Calculated properties

* CsBiSTe (#160): WC electron effective mass 0.16 m_0
* InGaAl2P3Sb (Cm): r²SCAN+D3(BJ)-ATM electron effective mass 0.28 m_0
* Cs₂AgF₅ (#123): HSE12s (remark: doubtful) electron effective mass 2.89 m_0
* CdScAsS (#160): AM05 electron effective mass 0.24 m_0
* TlIn₃H₄Te₄ (#1): rVV10 electron effective mass 0.30 m_0
* YSAt (#11): HSE06 electron effective mass 1.12 m_0
* NaCuAl₂O₄ (#166), 1/1 SL: PBEsol+U electron effective mass 0.43 m_0
* HfAuAl (#216): WC electron effective mass 0.30 m_0
* Ba₂SrS₃ (#71): PBEsol (remark: doubtful) electron effective mass 0.42 m_0
* ordered CdS₀.₂Se₀.₈ (#160): r2SCAN electron effective mass 0.10 m_0
* K3NaZn2Se4 (Cm): BLYP electron effective mass 0.23 m_0
* HfZrPt2S6Se2 (Cm): HSE06+D3(BJ) (remark: doubtful) electron effective mass 0.54 m_0